unsupported 3-cation-layer (111) slab cleaved from ferroelectric o-Hf₀.₅Zr₀.₅O₂ (Pca21), polar axis c, Hf and Zr in alternate planes, with 4 H2O taken up on each face and 1 × (H⁺ taken off on the positive face and H⁺ added on the negative face) per 45 Å² cell
functional: LDA on r2SCAN+rVV10 geometries
remark: not checked against measurements; some molecules are loosely bound and turn easily; sensitive to the arrangement of H
E_vac at the face with positive polarisation charge referenced to E_vac at the face with negative polarisation charge: 0.81 eV

unsupported 8-cation-layer (011) slab cleaved from ferroelectric o-ZrO₂ (Pca21), polar axis c, with 3 × (O replaced by NH) on each face per 38 Å² cell
functional: r2SCAN on r2SCAN+rVV10 geometries
remark: not checked against measurements; it may have no barrier to the lower form; sensitive to the arrangement of H; only metastable
E_vac at the face with positive polarisation charge referenced to E_vac at the face with negative polarisation charge: -1.02 eV

a free-standing (101) film of 8 cation layers cut from polar orthorhombic (Pca21) HfO2, polar axis c, at +1.5% biaxial strain, with 1 × (OH⁻ added on the positive face and H⁺ added on the negative face) per 37 Å² cell
functional: PBEsol on r2SCAN+rVV10 geometries
remark: not checked against measurements; sensitive to the arrangement of H
E_vac at the face with positive polarisation charge referenced to E_vac at the face with negative polarisation charge: 1.45 eV